Calculated properties

rev-vdW-DF2 run on Mo(CH2CHCH2)Cp(CO)2 adsorbed on Mo(110) finished: vibrational zero-point energy change accompanying adsorption = -0.19 eV, net charge of the adsorbed species by Bader analysis = -2.70 e, work function change upon adsorption at one adsorbate per 1.75 nm² = -0.80 eV, maximum harmonic vibrational wavenumber of the adsorbate = 3161 cm-1
rev-vdW-DF2 run on CO adsorbed on Si-terminated Mo5Si3(110) finished: vibrational zero-point energy change accompanying adsorption = 0.07 eV, net charge of the adsorbed species by Bader analysis = -0.42 e, work function change upon adsorption at one adsorbate per 1.01 nm² = 0.17 eV, maximum harmonic vibrational wavenumber of the adsorbate = 1894 cm-1